Computed values

formula  system  theory  remark  result
slab model of the orthorhombic Pca21 Hf₀.₅Zr₀.₅O₂ (001) surface (free-standing, 6 cation layers)  polar axis c, Hf and Zr in alternate planes, at +1.5% biaxial strain, bare, faces named by its polarization as cut  r2SCAN+rVV10  not checked against measurements; the film left that phase as it relaxed, and what it became depends on the search  mean nearest-neighbor cation–anion distance in cation layer 1 from the polarization's positive face 2.077 Å; mean nearest-neighbor cation–anion distance in cation layer 2 from the polarization's positive face 2.125 Å; mean nearest-neighbor cation–anion distance in cation layer 3 from the polarization's positive face 2.129 Å; mean nearest-neighbor cation–anion distance in cation layer 4 from the polarization's positive face 2.129 Å; mean nearest-neighbor cation–anion distance in cation layer 5 from the polarization's positive face 2.125 Å; mean nearest-neighbor cation–anion distance in cation layer 6 from the polarization's positive face 2.077 Å
a free-standing (001) film of 6 cation layers cut from tetragonal (P42/nmc) HfO2  indexed on a 3.6 × 3.6 × 5.2 Å cell, with 2 × (O replaced by NH) on each face per 25 Å² cell  r2SCAN+rVV10  not checked against measurements; it may have no barrier to the lower form; only metastable  ⟨d_bond⟩ in cation layer 1 from the surface (both faces averaged) 2.094 Å; ⟨d_bond⟩ in cation layer 2 from the surface (both faces averaged) 2.125 Å; ⟨d_bond⟩ in cation layer 3 from the surface (both faces averaged) 2.133 Å
slab model of the orthorhombic Pca21 ZrO₂ (011) surface (free-standing, 6 cation layers)  spontaneous polarization along c, positive termination gains 1 F⁻ and negative termination has 1 O swapped for F, both per 38 Å²  r2SCAN+rVV10  not checked against measurements  mean nearest-neighbor cation–anion distance in cation layer 1 from the polarization's positive face 2.084 Å; mean nearest-neighbor cation–anion distance in cation layer 2 from the polarization's positive face 2.142 Å; mean nearest-neighbor cation–anion distance in cation layer 3 from the polarization's positive face 2.151 Å; mean nearest-neighbor cation–anion distance in cation layer 4 from the polarization's positive face 2.146 Å; mean nearest-neighbor cation–anion distance in cation layer 5 from the polarization's positive face 2.151 Å; mean nearest-neighbor cation–anion distance in cation layer 6 from the polarization's positive face 2.087 Å